Simulation summary

[SG4] Al₄IrNiLu₂ [Amm2, no. 38], 1 + 1 superlattice: density of states N(E) averaged over approximately EF ± 0.4 eV = 0.490 states/eV per atom
[BLYP] Heusler FeCo2Ge [Fm-3m]: density of states N(E) averaged over approximately EF ± 0.4 eV = 1.196 states/eV per atom, spin polarization near EF = -67.45 %, maximum spin magnetic moment on a single atom = 2.738 Bohr magnetons
[GGA-PBEsol] NiCoSi₂ [Pmn2₁, no. 31], 2 + 2 superlattice: density of states N(E) averaged over approximately EF ± 0.4 eV = 0.421 states/eV per atom
[r²SCAN] ordered Cu₂GeSe₁.₅S₁.₅ [Pmm2, no. 25], 2 + 2 superlattice: density of states N(E) averaged over approximately EF ± 0.4 eV = 0.146 states/eV per atom